r2SCAN+rVV10 run on PbZnIn2Se4 [No. 36] finished: density = 6.39 g/cm³, energy above competing phases = 114 meV/atom, cohesive energy = 3.20 eV/atom